Calculated properties

| crystal | symmetry | system | functional | remark | isotropic ¹¹B hyperfine coupling a [MHz] | axial ¹¹B hyperfine coupling b (A∥ = a + 2b) [MHz] | quadrupole coupling eQVzz/h of ¹¹B [MHz] | net spin on the atom (in its Voronoi cell) [electrons] |
|---|---|---|---|---|---|---|---|---|
| h-BN | P63/mmc | C on B's site next to a vacancy of N, at the measured lattice, charge -1, spin 1/2, about C1 symmetry, nucleus: B with 2 N at 1.44 to 1.54 Å and 1 C at 1.71 Å, 1.71 Å from the atom with the most spin | DD-PBE0 on HSE06 geometries | this charge is never the stable one | -25.4 | 2.06 | 3.44 | 0.041 |